ZnSe (zinc selenide), Sb substituting for Se (Sb_Se), defect charge -1, carrier-phonon scattering not included by r²SCAN + T-matrix and Boltzmann transport (remark: this method missed its lab check on dopants that give free carriers; the defect's scattering is probably a little low; the change in the bonds probably reaches beyond the atoms calculated) -> lattice thermal conductivity (LTC) with 1 × 10^17 defects/cm^3 at T = 300 K 18.2 W/m-K, κph (T = 300 K, n_def = 1 × 10¹⁸ cm⁻³) 18.1 W/m-K, κL at 300 K with 1 × 10¹⁹ defects/cm³ 17.8 W/m-K, lattice contribution to the thermal conductivity at 300 K with 1 × 10²⁰ defects per cm³ 15.6 W/m-K, phonon heat conductivity for 1 × 10²¹ defects per cubic centimeter at 300 K 9.61 W/m-K